DFT results

Q: What does r2SCAN give for the (11-20) surface plane of ordered ZnSe0.8S0.2 (#160) (Zn5Se4S-terminated, with Zn5Se4S beneath, from the bulk band edges)?
A: The IP is 5.9 eV.

Q: What does r2SCAN give for the (10-12) surface of LaInTeO6 (P-31c) (ending in O over 2 O, from the bulk band edges)?
A: The IP is 7.3 eV.

Q: What does HSE06 give for the (0001) surface plane of Bi4SiTe7 (#164) (Te-terminated, with Bi and Te beneath, from the bulk band edges)?
A: The IP is 5.1 eV.

Q: What does HSE06 give for the (101) surface of Ca3InP3 (Pnma) (ending in Ca over Ca, P and P, from the bulk band edges)?
A: The IP is 3.0 eV.